Calculations on the gas-phase reaction GeMe3(NCO) → GeMe3 + NCO with a collision-limit estimate on CCSD(T)//PBE0-D3(BJ) (remark: not checked against measurements) yield a maximum possible log10 k∞ at 200 °C, k∞ in s⁻¹ of -31.0, a maximum possible log10 k∞ at 300 °C, k∞ in s⁻¹ of -22.4 and a maximum possible log10 k∞ at 400 °C, k∞ in s⁻¹ of -16.4.
With a collision-limit estimate on ωB97M(2)//PBE0-D3(BJ), we obtain for the gas-phase reaction [B(SiH3)3]2 → 2 B(SiH3)3 (remark: not checked against measurements) a maximum possible log10 k∞ at 200 °C, k∞ in s⁻¹ of -2.8, a maximum possible log10 k∞ at 300 °C, k∞ in s⁻¹ of 1.4 and a maximum possible log10 k∞ at 400 °C, k∞ in s⁻¹ of 4.3.
Calculations on the gas-phase reaction HfCl(OMe)3 → Hf(OMe)3 + Cl with a collision-limit estimate on CCSD(T)//PBE0-D3(BJ) (remark: not checked against measurements) yield a maximum possible log10 k∞ at 200 °C, k∞ in s⁻¹ of -38.2, a maximum possible log10 k∞ at 300 °C, k∞ in s⁻¹ of -28.2 and a maximum possible log10 k∞ at 400 °C, k∞ in s⁻¹ of -21.1.
With a collision-limit estimate on ωB97M-V//PBE0-D3(BJ), we obtain for the gas-phase reaction TiCl4(OMe2) → TiCl4 + Me2O (remark: not checked against measurements; at the collision or kT/h limit) a maximum possible log10 k∞ at 200 °C, k∞ in s⁻¹ of 13.0.
Calculations on the gas-phase reaction SiH3(OH) → SiH2(OH) + H with a collision-limit estimate on PBE0-D3(BJ) (remark: not checked against measurements) yield a maximum possible log10 k∞ at 200 °C, k∞ in s⁻¹ of -23.5, a maximum possible log10 k∞ at 300 °C, k∞ in s⁻¹ of -16.4 and a maximum possible log10 k∞ at 400 °C, k∞ in s⁻¹ of -11.5.
Calculations on the gas-phase reaction [ZnMe(SMe)]2 → 2 ZnMe(SMe) with a collision-limit estimate on ωB97M(2)//PBE0-D3(BJ) (remark: not checked against measurements) yield a maximum possible log10 k∞ at 200 °C, k∞ in s⁻¹ of 7.5, a maximum possible log10 k∞ at 300 °C, k∞ in s⁻¹ of 9.5 and a maximum possible log10 k∞ at 400 °C, k∞ in s⁻¹ of 11.0.
With a collision-limit estimate on ωB97M-V//PBE0-D3(BJ), we obtain for the gas-phase reaction Rh(acac)(C4H6) → Rh(acac) + butadiene (C4H6: butadiene, acac: acetylacetonato) (remark: not checked against measurements; unsure, as CCSD(T) disagrees; spin-contaminated; a ground state's spin is unsure) a maximum possible log10 k∞ at 200 °C, k∞ in s⁻¹ of -11.4, a maximum possible log10 k∞ at 300 °C, k∞ in s⁻¹ of -5.9 and a maximum possible log10 k∞ at 400 °C, k∞ in s⁻¹ of -2.1.
Calculations on the gas-phase reaction HfCl4(SMe2) → HfCl4 + Me2S with a collision-limit estimate on PBE0-D3(BJ) (remark: not checked against measurements) yield a maximum possible log10 k∞ at 200 °C, k∞ in s⁻¹ of 9.4, a maximum possible log10 k∞ at 300 °C, k∞ in s⁻¹ of 10.8 and a maximum possible log10 k∞ at 400 °C, k∞ in s⁻¹ of 11.9.
With a collision-limit estimate on ωB97M-V//PBE0-D3(BJ), we obtain for the gas-phase reaction BCl2(StBu) → BCl2 + StBu (remark: not checked against measurements) a maximum possible log10 k∞ at 200 °C, k∞ in s⁻¹ of -28.2, a maximum possible log10 k∞ at 300 °C, k∞ in s⁻¹ of -19.9 and a maximum possible log10 k∞ at 400 °C, k∞ in s⁻¹ of -14.0.
With a collision-limit estimate on r2SCAN-D4//PBE0-D3(BJ), we obtain for the gas-phase reaction TiCpCl3 → TiCl3 + Cp (remark: not checked against measurements) a maximum possible log10 k∞ at 200 °C, k∞ in s⁻¹ of -13.5, a maximum possible log10 k∞ at 300 °C, k∞ in s⁻¹ of -7.6 and a maximum possible log10 k∞ at 400 °C, k∞ in s⁻¹ of -3.4.
Calculations on the gas-phase reaction B(hmds)3 → B(hmds)2 + hmds (hmds: bis(trimethylsilyl)amido) with a collision-limit estimate on PBE0-D3(BJ) (remark: not checked against measurements) yield a maximum possible log10 k∞ at 200 °C, k∞ in s⁻¹ of -21.4, a maximum possible log10 k∞ at 300 °C, k∞ in s⁻¹ of -13.3 and a maximum possible log10 k∞ at 400 °C, k∞ in s⁻¹ of -7.6.
Calculations on the gas-phase reaction [Be(OH)2]2 → 2 Be(OH)2 with a collision-limit estimate on PBE0-D3(BJ) (remark: not checked against measurements) yield a maximum possible log10 k∞ at 200 °C, k∞ in s⁻¹ of -5.0, a maximum possible log10 k∞ at 300 °C, k∞ in s⁻¹ of -0.8 and a maximum possible log10 k∞ at 400 °C, k∞ in s⁻¹ of 2.1.